Simulation summary

r2SCAN0 predicts that Zr$_5$AuBa$_{24}$O$_{36}$ in #1 has a density of 6.16 g/cm³ and an energy above competing phases of 89 meV/atom.
r2SCAN+rVV10 predicts that the (0001) facet of ThBi$_4$O$_{12}$ in #162 has a semilocal ionisation energy of 9.14 eV and a semilocal electron affinity of 7.60 eV.
r2SCAN+rVV10 predicts that titanium(IV) telluride in #186 has a density of 6.03 g/cm³, an energy above competing phases of 7 meV/atom, a cohesive energy of 4.13 eV/atom and a states at Fermi level of 0.45 per eV per atom. Measurements on TiTe2 (CdI2 type, P-3m1) find a density of 6.26 g/cm³ (X-ray diffraction). Measurements on TiTe2 (P-3m1) find a cohesive energy of 3.84 eV per atom (heats of formation).
r2SCAN meta-GGA gives ZnRh$_2$Ru$_3$Si$_4$ in #12 a formation energy of -0.61 eV per atom.